| compound | space group | functional | remark | energy of mixing from IrNi6Cu5 and IrNi6Ag5 in the Immm structure [meV/atom] |
|---|---|---|---|---|
| Ag₃Cu₂Ni₆Ir | Immm | optPBE-vdW | doubtful: it includes the strain energy of another functional's geometry | 41.36 |